[GGA-PBEsol] Ba4PbO5 [I4, no. 79], ε_biax = +2% in the (001) plane: cell volume per atom = 20.6 Å^3/atom
[r²SCAN] MgMoN2 [P6_3/mmc, no. 194], +6.75% [0001]/[11-20] shear strain (remark: without LO-TO splitting): ω_max(Γ) = 813 cm^-1
[HSE] MgAgBi [P6_3mc, no. 186]: density of electronic states g(E) within roughly 0.2 eV on either side of the Fermi level = 0.175 states/eV per atom, VRH shear modulus G = 9.74 GPa, Young's modulus (Voigt–Reuss–Hill average) = 27.57 GPa, elastic modulus C11 = 72.47 GPa, elastic modulus C12 = 61.23 GPa, elastic modulus C13 = 33.97 GPa
[r²SCAN+D3(BJ)] CaTiF6 [Fm-3m]: static relative permittivity = 5.8
[HSE] MgZrTiO5 [Cmc2_1, no. 36]: cell volume per atom = 12.3 Å^3/atom
[PET-MAD-S 1.6 (machine-learned potential)] Ta2VCN2 [Cm, no. 8]: VRH shear modulus G = 208.7 GPa, Young's modulus (Voigt–Reuss–Hill average) = 498.2 GPa, Hill-averaged Poisson ratio = 0.194, longitudinal sound velocity v_l (polycrystalline) = 6.731 km s⁻¹, speed of sound (shear waves, polycrystal) = 4.149 km s⁻¹, Debye temperature from elastic constants = 625.5 K
[PET-OMat-S+D3(BJ) (machine-learned potential)] Cs2La2ZnCdS6 [Amm2, no. 38]: cell volume per atom = 29.7 Å^3/atom
[r²SCAN0] Ca3BN3 [P4/mmm, no. 123]: theoretical bandgap energy = 2.25 eV
[DFT-LDA] Sc4RuIr3 [I4/mmm, no. 139]: density of electronic states g(E) within roughly 0.2 eV on either side of the Fermi level = 0.314 states/eV per atom
[HSE] Bi3SbO2Se4 [Cm, no. 8]: theoretical smallest direct gap = 1.771 eV
[r²SCAN] Sc3AlO [Pm-3m, no. 221]: theoretical bandgap energy = 0.00 eV
[GGA-PBEsol] TiSiC2 [Pmn2_1, no. 31]: Debye temperature from elastic constants = 668.1 K
[r²SCAN] NbRh2Hg [I4/mmm, no. 139], ε_biax = +2% in the (001) plane: density of electronic states g(E) within roughly 0.2 eV on either side of the Fermi level = 0.402 states/eV per atom, ⟨v_F⟩ = 5.408 10⁵ m/s, energy difference ΔE with respect to the unstrained lattice = 8.193 meV atom⁻¹, average in-plane stress (σ_xx + σ_yy)/2 (tensile > 0) = 3.879 GPa
[r²SCAN] Ta3Cu2 [I4/mmm, no. 139], using the V3Cu2 cell parameters: mean nearest-neighbor separation = 2.480 Å, avg. NN distance at the Ta site (14 neighbors) = 2.744 Å
[DFT-LDA] Ta5Cu [P4/mmm, no. 123]: theoretical bandgap energy = 0.00 eV
[rVV10] WMo2S4Te2 [Cm, no. 8], +1% [010] uniaxial strain: maximum distance from S to its first-shell neighbors = 2.465 Å, average Poisson strain = -0.250 %